{"compound": "freestanding (001)-oriented tetragonal ZrO₂ (P42/nmc) thin film with a thickness of 4 cation layers", "system": "hkl in the 3.6 × 3.6 × 5.2 Å cell setting, O → 2 F substitution at a coverage of 2 per 26 Å² on each surface", "method": "r2SCAN+rVV10", "remark": "not checked against measurements; the film left that phase as it relaxed, and what it became depends on the search", "average bond length in cation layer 1 from the surface (averaged over both surfaces) [Å]": 2.097, "average bond length in cation layer 2 from the surface (averaged over both surfaces) [Å]": 2.139}
{"compound": "a-TiO₂ (4.1 OH/nm²)", "system": "bis(acetylacetonato)dioxomolybdenum adsorbed, 1.46 nm² supercell", "method": "transition-state theory on r2SCAN+rVV10", "remark": "not checked against measurements; a lower, reacted state exists; one patch of a glass that a learned potential made", "Arrhenius E_des for intact molecular desorption at 250 °C [eV]": 1.68, "log10 of the attempt frequency for molecular desorption in s⁻¹ at 250 °C": 20.6, "log10 of the molecular desorption rate constant in s⁻¹ at 150 °C": 0.5, "log10 of the molecular desorption rate constant in s⁻¹ at 250 °C": 4.3, "log10 of the molecular desorption rate constant in s⁻¹ at 350 °C": 6.9, "log10 of the molecular desorption rate constant in s⁻¹ at 450 °C": 8.8}
{"compound": "AlN(101̄0) surface with each top-layer Al capped by one NH₂ and each top-layer N by one H", "system": "band of the scissor of NH2 bonded to Al (one mode per cell) at the reacting site after the step N-H* + Hf(NEtMe)4 → N-Hf(NEtMe)3* + HNEtMe, cell area 0.9 nm²", "method": "GGA-PBEsol", "remark": "not checked against measurements; the product may have lower forms", "IIR per cell (E ⊥ surface) [km/mol]": 5.2}
{"compound": "cristobalite-like germanium(IV) selenide", "space_group": "I4̄2d, #122", "system": "La_Ge", "method": "r2SCAN+rVV10 with HSE06 band edges", "remark": "this method missed its lab check", "most positive stable charge state [e]": 1, "lowest stable defect charge state [e]": -1}
{"compound": "amorphous Ga₂O₃", "system": "Ga atom (bonded to 4 O; to 5 O without the defect; 2.25 Å from the defect) at an O vacancy (charge 0; the missing O was bonded to 3 Ga; nearest metals Ga at 1.5 Å, Ga at 1.6 Å, Ga at 2.2 Å, Ga at 3.4 Å and Ga at 3.5 Å)", "method": "LAK on r2SCAN geometries", "remark": "such values missed their lab check; a learned potential made the glass; the sign means little, as η is near 1", "gallium-71 quadrupolar coupling C_Q [MHz]": 19.7}
{"compound": "gaseous PhNO2", "system": "name: nitrobenzene", "method": "ωB97X-D3(BJ)", "per-atom O Hirshfeld charge [e]": -0.19, "stockholder (Hirshfeld) charge on N [e]": 0.22, "Hirshfeld atomic charge of the C with no bonds to H [e]": 0.02, "sum of Hirshfeld atomic charges within each CH group [e]": 0.04}
{"compound": "β-Ga₂O₃ (C2/m) with substitutional W_Ga at a concentration of 1.6×10²¹ cm⁻³ (4.17% of Ga sites)", "system": "neutral impurity under periodic boundary conditions, site surrounded by 6 O, site-symmetry group m (Cs), cell held at the undoped r2SCAN lattice, without spin-orbit coupling", "method": "HSE06 on r2SCAN geometries", "remark": "not checked against measurements", "valence-band shift ΔEv relative to the undoped crystal, aligned at the host cores [eV]": -0.030, "fraction of spectral weight preserved at the valence band edge [%]": 98, "W share of the VB edge [%]": 0.1, "Ev(minority spin) − Ev(majority spin) [eV]": 0.032, "shift of the conduction band minimum on doping, referenced to the host atomic cores [eV]": 0.120, "conduction-band-edge spectral weight after doping [%]": 93}
{"compound": "gallium monophosphide (GaP)", "space_group": "F4̄3m, #216", "system": "C substituting for P at the (110) antiphase boundary, after in-plane rigid-body translation from the ideal configuration, in the -1 charge state", "method": "r2SCAN (VASP)", "Bader charge of C at the site nearest the fault plane [e]": -1.3, "closest carbon–phosphorus contact at the position nearest the plane of the fault [Å]": 1.874, "off-center displacement of C at the site closest to the fault plane [Å]": 0.05, "Q_Bader(C), far from the fault [e]": -1.3, "d_min(C–Ga) far from the fault [Å]": 2.040, "distance of the C atom from its ideal site in the bulk-like region far from the fault [Å]": 0.01}
{"compound": "Ruddlesden-Popper form of Sr₂TiO₄", "system": "(001) film clamped to the lattice of LaNiO3, space group I4/mmm, the ideal Ruddlesden-Popper cell's axes a ≤ b", "method": "PBEsol on r2SCAN+rVV10 geometries", "remark": "not checked against measurements", "average strontium Born charge along a [e]": 2.40, "average Born effective charge of Sr along the b axis [e]": 2.40, "Born effective charge along c averaged over all Sr ions [e]": 2.69, "average titanium Born charge along a [e]": 7.24, "average Born effective charge of Ti along the b axis [e]": 7.24, "Born effective charge along c averaged over all Ti ions [e]": 4.96}
{"compound": "bare TiN(100) surface", "system": "reaction Ru(EtCp)2 → C14H17Ru* + H* (by C-H scission, on the surface's metal atoms; Ru(EtCp)2 = bis(ethylcyclopentadienyl)ruthenium) at a full inhibitor layer of trimethoxy(phenyl)silane (bound by SiPh(OMe)3 → SiC8H11O2* + CH3O*; 1.1 per nm²), less one molecule per cell,, cell footprint 1.78 nm², gas pressure set to 10 Pa", "method": "transition-state theory on rev-vdW-DF2//r2SCAN+rVV10", "remark": "not checked against measurements; from a constrained structure, not a true saddle; other bonds change too; with estimated vibrations", "Arrhenius parameter Ea for the rate constant from the adsorbed state at 250 °C [eV]": 0.98, "log10 of the surface reaction rate constant relative to the adsorbed state, k in s⁻¹, T = 250 °C": 4.0, "log10(k_rev/s⁻¹) at 250 °C": 11.9, "log10 of the fraction of impinging molecules that react at 250 °C": -5.0}
{"compound": "zinc monoxide (ZnO)", "system": "vacant Zn lattice site, defects of charge -2 at 1×10²⁰ cm⁻³, no scattering by free electrons or holes, mean over crystal directions", "method": "HSE06 (partly with r2SCAN force constants) + T-matrix and Boltzmann transport", "remark": "the same calculation in r2SCAN missed its lab check on dopants that give free carriers; the defect's scattering is probably a little low; a lower structure may have been missed; this charge state may not be the stable one; rough, as an atom is too loosely held to be harmonic", "300 K lattice thermal conductivity with phonon MFPs boundary-limited to 20 nm [W/mK]": 7.97, "300 K lattice thermal conductivity with phonon MFPs boundary-limited to 100 nm [W/mK]": 12.8, "300 K lattice thermal conductivity with phonon MFPs boundary-limited to 1000 nm [W/mK]": 18.4}
{"compound": "CH₂NCH* ⟶ CH₂N* + CH* dissociation on the mixed Ru/Si-terminated (110) facet of RuSi (CsCl type)", "method": "harmonic transition-state theory on r2SCAN+rVV10//rev-vdW-DF2", "remark": "the same calculation in rev-vdW-DF2 missed its lab check on barriers", "log10(kf/s⁻¹) at 200 °C": 2.6, "log10(kf/s⁻¹) at 300 °C": 4.3, "log10(kf/s⁻¹) at 400 °C": 5.6, "300 °C reverse rate constant per site at unit coverages, log10(k/s⁻¹)": -0.9}
{"compound": "V_O with added N near the a-Al₂O₃/a-InGa₃Zn₂O₈ interface", "system": "in the amorphous InGa₃Zn₂O₈, 4.9 Å away from interface 1", "method": "HSE06 hybrid DFT", "remark": "one site in one model; a lower structure may be missing; includes a wider rearrangement of the stack; not checked against measurements", "binding energy Eb referenced to an isolated N atom, positive for a bound state, with the defect charge unchanged at +2 [eV]": 2.53, "N binding energy with EF at the valence band edge of a-InGa₃Zn₂O₈ (free-atom reference, positive = bound) [eV]": 3.88, "detachment energy of nitrogen as a free atom when the Fermi level lies at midgap of amorphous InGa₃Zn₂O₈ [eV]": 2.53}
{"compound": "a 5-atom Mo cluster on α-cristobalite SiO2(101) with 4.9 Si-CH3 per nm²", "system": "lowest form found, unreacted with the surface", "method": "rev-vdW-DF2", "remark": "the same calculation in r2SCAN+rVV10 missed its lab check; rests on an intact structure that is metastable against reacting with the surface", "Eb/n relative to isolated adatoms (positive = attractive) [eV]": 3.25, "binding energy of one atom to the rest of the adsorbed cluster, relative to an isolated adatom (positive if bound) [eV]": 4.45, "ΔE of fission into supported clusters of size 3 and 2 [eV]": 4.81}
{"compound": "an extra Rh atom in amorphous HfSiO4", "system": "charge +1, mean over cells", "method": "PBEsol on r2SCAN geometries", "remark": "not checked against measurements; a learned potential made the glass", "effective migration barrier over 10 Å, measured from the lowest site [eV]": 1.10}
{"compound": "lone Ag ad-atom on Cu(100)", "method": "transition-state theory on RPBE with r2SCAN+rVV10's prefactor", "remark": "the same calculation in r2SCAN+rVV10 missed its lab check on barriers", "Γ_hop per path in the easiest direction at 25 °C [s⁻¹]": 3.9e+06, "Γ_hop per path in the easiest direction at 100 °C [s⁻¹]": 5.6e+07, "Γ_hop per path in the easiest direction at 250 °C [s⁻¹]": 1.2e+09, "Γ_hop per path in the easiest direction at 400 °C [s⁻¹]": 6.4e+09}
{"compound": "RhSi", "space_group": "Pnma", "system": "P on Si's site", "method": "RPBE", "remark": "not checked against measurements", "E_f − E_f,min for P sites, Rh-rich limit bounded by zero native defect formation energy [eV]": 0.00, "E_f − E_f,min for P sites, Si-rich limit bounded by zero native defect formation energy [eV]": 0.00, "ΔEf relative to the most stable P site (midpoint chemical potentials) [eV]": 0.00}
{"compound": "SiO₂/Si(001) (model 2)", "system": "Si atom (bonded to 1 O at 1.66 Å, 1 N at 1.70 Å and 2 Si at 2.35 to 2.37 Å; bonded to the added N; 2.7 Å into the Si from the interface) at a regular Si-Si bond with added NH (charge 0; 1.4 Å into the Si from the interface) in a stack", "method": "HSE06 ΔSCF", "remark": "atoms' shifts narrowly missed their lab check; one small model of the interface; the frozen core made Si's shifts 12% too large in test molecules", "Si 2p core-level shift relative to the same atom in the defect-free structure [eV]": 0.30}
{"compound": "a-Al₂O₃ (7.2 OH/nm²)", "system": "reaction [C6H6N]* + MoO2Cl2 → Cl* + [C6H6N]MoO2Cl at a full inhibitor layer of aniline (bound by aniline + OH* → C6H6N* + H2O; 4.5 per nm²), cell footprint 1.11 nm², gas pressure set to 10 Pa", "method": "transition-state theory on rev-vdW-DF2//r2SCAN+rVV10", "remark": "not checked against measurements; from a constrained structure, not a true saddle; one patch of a glass that a learned potential made; the constraint may raise the top; the slab has a lower form; with estimated vibrations", "log10 of the net rate per site in s⁻¹ at 250 °C, ignoring competing reactions": -13.5, "log10 of the net rate per site in s⁻¹ at 400 °C, ignoring competing reactions": -10.5, "log10 of the net rate per site in s⁻¹ at 550 °C, ignoring competing reactions": -8.6}
{"compound": "amorphous mixed oxide of indium, gallium and zinc in the atomic proportions 1:1:2", "system": "O atom (bonded to 1 In and 3 Zn; 2.52 Å from the defect) at an O vacancy (charge 0; the missing O was bonded to 2 In and 2 Zn; nearest metals Zn at 1.7 Å, In at 1.8 Å, In at 2.5 Å, Zn at 2.6 Å and Zn at 3.5 Å)", "method": "LAK on r2SCAN geometries", "remark": "such values missed their lab check; a learned potential made the glass", "C_Q(¹⁷O) [MHz]": 2.01}
{"compound": "gas-phase dissociative electron attachment e⁻ + Hf(vinyl)Cl3 → Hf(vinyl)Cl2⁻ + Cl", "method": "B2GP-PLYP-D3(BJ)//ωB97X-D3(BJ)", "remark": "not checked against measurements", "thermochemical threshold at 0 K [eV]": 3.96}
{"compound": "process H₂O₂ + GeH(OH)₂(SiH₃) → H₂O + Ge(OH)₃(SiH₃) in the aqueous phase", "system": "purely implicit solvation in pure water, undissociated molecules at 1 M", "method": "ωB97M-V/SMD//B3LYP-D4", "remark": "checked against only a few measurements", "free energy of reaction ΔGr (T = 25 °C) [kJ/mol]": -381.6, "electronic reaction energy [kJ/mol]": -399.1}
{"compound": "amorphous In-Zn oxide (In:Zn = 1:1)", "system": "O atom (bonded to 4 Zn; 3.07 Å from the defect) at an O vacancy holding one H (charge +1; as H on metal; the missing O was bonded to 3 In and 1 Zn; nearest metals Zn at 2.0 Å, In at 2.2 Å, In at 2.2 Å, In at 2.7 Å and Zn at 3.3 Å)", "method": "r2SCAN meta-GGA", "remark": "such values missed their lab check; a learned potential made the glass", "C_Q(¹⁷O) [MHz]": 2.76, "EFG tensor asymmetry": 0.16}
{"compound": "cleavage of the SbCl₃–Cl bond in gas-phase SbCl₄", "method": "CCSD(T)//ωB97X-D3(BJ)", "remark": "not checked against measurements", "BDE at 0 K [eV]": 0.83}
{"compound": "amorphous In-Ga-Zn oxide (In:Ga:Zn = 3:1:2)", "system": "O atom (bonded to 3 In at 2.12 to 2.23 Å), defect-free, quenched sample 7", "method": "LAK on r2SCAN geometries", "remark": "such values missed their lab check; a learned potential made the glass", "C_Q(¹⁷O) [MHz]": 2.04}
{"compound": "reaction [Al(H₂O)₆]³⁺ + C₄H₂O₄²⁻ ⇌ [Al(C₄H₂O₄)(H₂O)₄]⁺ + 2 H₂O in aqueous solution", "system": "ligand, in any protonation state: maleate", "method": "ωB97M-V/SMD//B3LYP-D4 with no outer waters", "remark": "this method missed its lab check; the method's mean absolute error on like measurements is 8.1 log units", "log K for binding at 25 °C": 21.6, "standard Gibbs energy of reaction (ΔrG°) at 25 °C [kJ/mol]": -123.1}
{"compound": "bixbyite diindium trioxide", "space_group": "Ia3̄, #206", "system": "nearest-neighbor Fᵢ–F_O pair, charge-state-specific ground-state geometry", "method": "HSE06 hybrid DFT", "remark": "not checked against measurements", "formation energy relative to the unstrained crystal at -1.5% hydrostatic volume strain, defect charge 0 [meV]": 122, "formation energy relative to the unstrained crystal at +1.5% hydrostatic volume strain, defect charge 0 [meV]": -118, "formation energy relative to the unstrained crystal at -2% biaxial strain in the (001) plane, most stable orientation, defect charge 0 [meV]": 151, "formation energy relative to the unstrained crystal at +2% biaxial strain in the (001) plane, most stable orientation, defect charge 0 [meV]": -193, "ΔE_form (-1% strain, uniaxial stress ∥ [110], q = 0, most stable orientation) [meV]": -3, "ΔE_form (+1% strain, uniaxial stress ∥ [110], q = 0, most stable orientation) [meV]": -59}
{"compound": "amorphous InGaZnO₄ with a low mass density of 5.24 g cm⁻³", "system": "Zn atom (bonded to 4 O; 3.98 Å from the defect) at an O vacancy holding one H (charge -1; as H on metal; the missing O was bonded to 2 Ga and 1 Zn; nearest metals Ga at 1.8 Å, Ga at 1.9 Å, Zn at 2.4 Å, Zn at 3.1 Å and Zn at 3.3 Å)", "method": "LAK on r2SCAN geometries", "remark": "such values missed their lab check; a learned potential made the glass; metals trap two of the electrons, and in HSE06 such forms are almost never as stable as charge +1", "QCC C_Q for Zn-67 [MHz]": -15.7}
{"compound": "rhombohedral moly disulfide", "system": "Si_Mo", "method": "DD-RSH-CAM", "E(0/−) - E_VBM [eV]": 0.24, "E_CBM - E(0/−) [eV]": 1.15, "E(−/2−) - E_VBM [eV]": 0.63, "E_CBM - E(−/2−) [eV]": 0.75}
{"compound": "amorphous mixed oxide of indium, gallium and zinc in the atomic proportions 1:2:1", "system": "In atom (bonded to 5 O and 1 H; to 5 O without the defect; 1.84 Å from the defect) at an O vacancy holding one H (charge +1; as H on metal; the missing O was bonded to 1 In and 2 Ga; nearest metals Ga at 1.8 Å, In at 1.9 Å, Ga at 2.2 Å, Ga at 3.6 Å and Ga at 3.7 Å)", "method": "LAK on r2SCAN geometries", "remark": "such values missed their lab check, which had only other elements; a learned potential made the glass; includes a lasting rearrangement of the glass", "¹¹⁵In nuclear quadrupole coupling constant (C_Q) [MHz]": -207}
{"compound": "interstitial H near the interface of amorphous HfO2 on amorphous SiO2", "system": "4.0 Å into the amorphous SiO2 from interface 2, bonded to 1 O at charge +1, bonded to 1 Si at charge -1", "method": "r2SCAN meta-GGA", "remark": "one site in one model; shallow levels aren't counted; includes a wider rearrangement of the stack; its depth differs with its charge", "thermodynamically stable charge state with EF at the valence band maximum of amorphous HfO₂ [e]": 1, "q at EF = E_CBM of amorphous HfO₂ [e]": -1}
{"compound": "gaseous Si(allyl)H3", "system": "name: (allyl)silane", "method": "ωB97M-V//ωB97X-D3(BJ)", "C 2p character of the orbital vacated on vertical ionization [%]": 86, "Si 3p character of the orbital vacated on vertical ionization [%]": 6, "H 1s character of the orbital vacated on vertical ionization [%]": 6, "rms radius of the hole orbital for vertical ionization [Å]": 1.7}